First-principles data

| formula | space group | system | functional | work function [eV] |
|---|---|---|---|---|
| tetragonal Pt4PdZn5 intermetallic | P4/mmm | (110) facet, 4.0 Å film | HSE06 | 4.72 |